La2CuAgSi2 in P-6m2; r²SCAN; E_f -0.6 eV per atom
monoclinic TaKS4 in C2/c, monoclinic; r2SCAN+rVV10; shortest S–S distance 2.08 angstrom; shortest Ta–S distance 2.41 angstrom; shortest K–S distance 3.17 angstrom
monoclinic GaLa8Ge2 in C2/m, monoclinic; r²SCAN; magnetization 0.086 T; electron spin polarisation at εF 8 %
NiTa2O6 in P321; r2SCAN+U shifted to the HSE06 gap; optical absorption edge at 1 μm⁻¹ (direct transitions only) 4.64 eV; computed absorption onset energy minus bandgap 0.27 eV; optical absorption edge at 10 μm⁻¹ (direct transitions only) 4.93 eV; direct optical absorption coefficient α at λ = 589 nm 0.00 per μm; ideal solar conversion efficiency of a 0.5 micron thick PV cell without phonon-assisted absorption 0.0 %